We ran r2SCAN on Sn at the Ir(111)/α-quartz SiO2(0001) coincidence interface with O-terminated SiO2 (minimum-energy site, areal solute density 1/0.83 nm⁻², commensurate 13:4 surface cells, θ = 13.9°, ε(SiO2) = -0.4%, -0.4%) (remark: an idealized interface, with no sites tried inside the SiO2; the partner has distorted) and found that its d_min(Sn-O) at the Sn solute is 1.98 Å, its Bader charge of the tin solute is 1.56 e and its volume of the Voronoi polyhedron around the Sn solute is 15.5 Å^3.